amorphous B21Si11.6P3.6O63.8 / r²SCAN (remark: a learned potential made the glass) / low-frequency dielectric constant: 3.785
amorphous Hf20.8Ta6.3Y4Si2O67.1 / r2SCAN+rVV10 (remark: a learned potential made the glass; this method failed its lab check; its conductivities tend to be low) / Allen-Feldman thermal conductivity at 300 K: 0.787 W m-1 K-1 / thermal diffusivity D at T = 300 K: 0.321 mm²/s
amorphous silicon-arsenic-selenium (29 at.% Si, 38 at.% As and 33 at.% Se) / r2SCAN+rVV10 (remark: a learned potential made the glass) / specific heat capacity in the harmonic approximation at 500 K: 0.382 J/(g K) / specific heat capacity in the harmonic approximation at 600 K: 0.387 J/(g K)
amorphous Sn13.4In11.3Si10.6O64.8 / r2SCAN+rVV10 (remark: a learned potential made the glass) / Cahill-Watson-Pohl minimum thermal conductivity at T = 300 K: 0.90 W m-1 K-1 / high-temperature k_min from the Cahill model: 1.0 W m-1 K-1 / longitudinal sound speed c_L: 4.89 km/s / transverse sound velocity v_t: 2.57 km/s
amorphous Si65Al30Y5 oxynitride with 55% N / r2SCAN+rVV10 (remark: a learned potential made the glass; this method failed its lab check; its conductivities tend to be low) / Allen–Feldman κ at 100 K: 0.459 W m-1 K-1 / Allen–Feldman κ at 150 K: 0.717 W m-1 K-1 / Allen–Feldman κ at 200 K: 0.913 W m-1 K-1 / Allen–Feldman κ at 250 K: 1.06 W m-1 K-1 / Allen–Feldman κ at 400 K: 1.32 W m-1 K-1 / Allen–Feldman κ at 500 K: 1.41 W m-1 K-1
amorphous Si28.7Mg3.4P2O65.9 / r2SCAN+rVV10 (remark: a learned potential made the glass) / Born effective charge averaged over Mg atoms: 1.99 e / Born effective charge averaged over O atoms: -1.60 e / Born effective charge averaged over P atoms: 3.37 e / Born effective charge averaged over Si atoms: 3.18 e
amorphous germanium-arsenic-tellurium-sulfur (28 at.% Ge, 27 at.% As, 26 at.% Te and 19 at.% S) / r2SCAN+rVV10 (remark: a learned potential made the glass; its conductivities tend to be high) / Cahill-Watson-Pohl minimum thermal conductivity at T = 300 K: 0.33 W m-1 K-1 / high-temperature k_min from the Cahill model: 0.34 W m-1 K-1 / longitudinal sound speed c_L: 2.68 km/s / transverse sound velocity v_t: 1.50 km/s
amorphous germanium-arsenic-tellurium (14 at.% Ge, 31 at.% As and 55 at.% Te) / r2SCAN with HSE06's shift (remark: a learned potential made the glass) / n at 1550 nm: 4.256
amorphous La24Ga16O60 / r2SCAN+rVV10 (remark: a learned potential made the glass; this method failed its lab check; its conductivities tend to be low) / Allen–Feldman κ at 600 K: 0.774 W m-1 K-1
amorphous Al23.9Hf13.4O62.7 / r2SCAN+rVV10 (remark: a learned potential made the glass) / material density: 5.945 g/cm3 / Young modulus: 154.467 GPa / average cation coordination number: 5.249 / average nearest-neighbor bond length: 1.941 Å / formation energy per atom: -3.414 eV per atom
amorphous germanium-arsenic-selenium (38 at.% Ge, 28 at.% As and 34 at.% Se) / r2SCAN+rVV10 (remark: a learned potential made the glass) / specific heat capacity in the harmonic approximation at 500 K: 0.324 J/(g K) / specific heat capacity in the harmonic approximation at 600 K: 0.326 J/(g K)
amorphous Hf17.6Mg15.3Zr6.3O56.6N4.3 / r2SCAN+rVV10 (remark: a learned potential made the glass) / specific heat capacity in the harmonic approximation at 500 K: 0.442 J/(g K) / specific heat capacity in the harmonic approximation at 600 K: 0.456 J/(g K)